Compound & Space group & Functional & Formation enthalpy [eV/atom] \\
\hline
V3Mo3Ni2 & R32 & PET-OMat-S (machine-learned potential) & -0.09 \\